Calculated properties

Hg2MgZnSe4 (Aem2) by LDA (remark: doubtful: it includes the strain energy of another functional's geometry) => E − E(I-4 ordering) -1.796 meV per atom
BiGa2AlN4 (Aem2) by r2SCAN-L (remark: doubtful: it includes the strain energy of another functional's geometry) => E − E(I-4 ordering) 3.049 meV per atom
CuHg2GaSe4 (Ama2) by PBEsol => E − E(I-4 ordering) 9.593 meV per atom
Mg4SeSTe2 (Ama2) by HSE06 => E − E(I-4 ordering) 20.48 meV per atom
Ag2GaBSe4 (I-42m) by SevenNet-0 (machine-learned potential) => E − E(I-4 ordering) 25.85 meV per atom
MgZn2HgSe4 (Aem2) by HSE06 => E − E(I-4 ordering) 0.321 meV per atom
Cu2CdSnSe4 (Ama2) by LDA (remark: doubtful: it includes the strain energy of another functional's geometry) => E − E(I-4 ordering) 52.91 meV per atom
LiGaSnSe4 (Ama2) by PBEsol => E − E(I-4 ordering) 65.56 meV per atom
Li2TlGaSe4 (Fmm2) by r2SCAN (remark: doubtful: it includes the strain energy of another functional's geometry) => E − E(I-4 ordering) 8.255 meV per atom
ZnGa2Po4 (Aem2) by r2SCAN (remark: doubtful: it includes the strain energy of another functional's geometry) => E − E(I-4 ordering) 7.183 meV per atom
Ag2CuNTe4 (P-421m) by OFR2 (remark: doubtful: it includes the strain energy of another functional's geometry) => E − E(I-4 ordering) 5.177 meV per atom
Ag2CuInS4 (Ama2) by HSE06 (remark: doubtful: it includes the strain energy of another functional's geometry) => E − E(I-4 ordering) 11.12 meV per atom
BeHgGe2P4 (Aem2) by HSE06 => E − E(I-4 ordering) 29.39 meV per atom
Ag2CuPS4 (Ama2) by WC (remark: doubtful: it includes the strain energy of another functional's geometry) => E − E(I-4 ordering) 9.870 meV per atom
Ag2SbGaSe4 (Fmm2) by r2SCAN => E − E(I-4 ordering) -29.92 meV per atom
AgZnCdTlS4 (Ama2) by HSE06 => E − E(I-4 ordering) 11.51 meV per atom
Na2AgBiS4 (P-42c), P-4 configuration, 67% heteroatomic pairs by GAM (remark: doubtful: it includes the strain energy of another functional's geometry) => E − E(I-4 ordering) 29.71 meV per atom
BeAg2SiS4 (C2), C2 order by PBEsol => E − E(I-4 ordering) 91.14 meV per atom
MgBeSnPbP4 (Ama2) by r2SCANh (remark: doubtful: it includes the strain energy of another functional's geometry) => E − E(I-4 ordering) 34.26 meV per atom
InGaAlTe4 (P-4), P-4 order with 67% unlike pairs by PBEsol (remark: doubtful) => E − E(I-4 ordering) 14.94 meV per atom
MgY2Se4 (Fmm2) by r2SCAN (remark: doubtful: a label or description may not fit the structure that was computed) => E − E(I-4 ordering) -157.9 meV per atom
AuAlSnSe4 (C2), ordered, space group C2 by B1WC (remark: doubtful: it includes the strain energy of another functional's geometry) => E − E(I-4 ordering) 30.19 meV per atom
CuAgGa2Se4 (Fmm2) by PBEsol => E − E(I-4 ordering) 18.27 meV per atom
MgCdSi2As4 (Aem2) by r2SCAN+D4 (remark: doubtful: it includes the strain energy of another functional's geometry) => E − E(I-4 ordering) 51.69 meV per atom